First-principles data

With DFT-r2SCAN, we obtain for the (110) face of Pd8AuIn2 (space group No. 12) (film 7.7 angstroms in thickness) a specific surface energy of 1.6 J/m². With DFT-HSE06, we obtain for the (100) face of Pd5Zn2Al (space group No. 139) (film 8.0 angstroms in thickness) (remark: doubtful) a work function φ of 4.5 eV. Calculations on the F(O) defect (4-fold site) in Ba2Sc2O5 (space group No. 8) (substituted fraction x = 1/20) with HISS (remark: doubtful: the cell, or its vacuum, may be too small for this result) yield a calculated largest energy gap near the Fermi level of 2.771 eV and a calculated HOMO-LUMO gap of 1.488 eV. With DFT-PBEsol, we obtain for Ti3Pt2NiGe3 (space group No. 44) a cell volume per atom of 16 Å^3/atom. Calculations on the (010) face of Sc2Pd2Ge3 (space group No. 63) (film 8.8 angstroms in thickness) with DFT-HSE06 yield an electronic DOS in a window of about ±0.2 eV centered on the Fermi energy of 0.422 states/eV per atom. With HISS, we obtain for LiYS2 (space group I41/amd) a calculated energy gap of 3.4 eV. With DFT (LDA), we obtain for the (100) face of ordered In0.8Al0.2Sb (space group No. 119) (film 9.1 angstroms in thickness) (remark: doubtful: it includes the strain energy of another functional's geometry) a specific surface energy of 0.5 J/m². With r2SCAN+SOC, we obtain for the V(La)^{0} defect (15-fold site) in La2AlSi (space group No. 26) (supercell of 32 atoms) an electronic DOS in a window of about ±0.4 eV centered on the Fermi energy of 0.814 states/eV per atom. With DFT-PBEsol, we obtain for Mg2Zn3S4O (space group C2) an electron effective mass of 0.21 m_e. With DFT-PBEsol, we obtain for the V(Zn)^{0} defect in ZnAl (space group No. 129) (supercell of 32 atoms) (remark: doubtful) an electronic DOS in a window of about ±0.4 eV centered on the Fermi energy of 0.358 states/eV per atom. With PET-OMat-S (machine-learned potential), we obtain for Mg2HgZnSe4 (space group No. 121) a bulk modulus K of 47 GPa. With PET-OMat-S (machine-learned potential), we obtain for KRuO3 (space group No. 166) a stiffness matrix element C44 of 14.74 GPa, a ν_H of 0.305, a longitudinal wave velocity of the polycrystalline aggregate of 4.827 km/s, a polycrystalline shear wave velocity of 2.555 km/s and a Debye temperature from elastic constants of 345.9 K. Calculations on Co3Cu (space group No. 187) with PET-OMat-S (machine-learned potential) yield a stiffness matrix element C44 of 60.40 GPa and a ν_H of 0.301. Calculations on Zr6Ga2Al (space group P-62m) with PET-OMAD-S (machine-learned potential) yield a formation energy per atom of -0.4 eV atom⁻¹. Calculations on the (010) face of Sr5SnSe6 (space group No. 12) (film 13.1 angstroms in thickness) with DFT-HSE06 yield a calculated direct band gap of 2.607 eV. Calculations on the (001) surface of ScTiNi (space group Pnma) (7.3 Å film) with HISS (remark: doubtful: it includes the strain energy of another functional's geometry) yield a specific surface energy of 2.0 J/m². With rev-vdW-DF2, we obtain for ordered WS1.5Te0.5 (space group No. 10) a bulk modulus K of 55 GPa. Calculations on Hf3ScAs2 (space group No. 115) with DFT-r2SCAN yield a power reflection coefficient at 589 nm of 47.45 %, a real part of the complex refractive index at 589 nm of 3.093, a k (589 nm) of 2.606, a real part of the complex refractive index at 193 nm of 2.035 and a k (193 nm) of 2.167. With r2SCAN+SOC, we obtain for the Sn(Hf) defect (site 1 of 2) in HfZrTiN3 (space group No. 187) (substituted fraction x = 1/8) an electronic DOS in a window of about ±0.4 eV centered on the Fermi energy of 0.303 states/eV per atom. Calculations on the (100) face of W2RuPt (space group No. 139) (film 3.9 angstroms in thickness) with DFT (LDA) yield a work function φ of 4.5 eV. Calculations on Ir4Rh6Ni3Pt (space group P1) with HISS yield a calculated energy gap of 0.0 eV. With r2SCAN+SOC, we obtain for the In(Zr)^{0} defect (13-fold site) in MgZr3Pt2PdIn2 (space group No. 8) (27-atom supercell, elemental reference states) (remark: doubtful: it includes the strain energy of another functional's geometry) an E_form of 1.3 eV. With DFT-r2SCAN, we obtain for S substituting for C in Ti3AlC (space group R-3m) (1 in 7) a lattice parameter a of 5.950 Å, a c-axis length of 7.290 Å, a ⟨d_NN⟩ (dopant site, 6-fold coordination) of 2.247 Å and a volumetric strain based on volume per atom of 2.951 %. With DFT-PBEsol, we obtain for the (100) surface of CaPd2Sn (space group Pna21) (7.5 Å film) an electronic DOS in a window of about ±0.2 eV centered on the Fermi energy of 0.545 states/eV per atom.